* CeCr2CSi2 (P4/mmm), neutral antisite Si on the C sublattice (SiC), vs. pure elements, 24 atoms/cell: rMS-RPBEl (remark: doubtful: it includes the strain energy of another functional's geometry) formation energy 2.19 eV
* (010) ordered In0.5Ga0.5S surface (C2/c), slab thickness = 11.9 Å: HISS E_vac − E_CBM 5.35 eV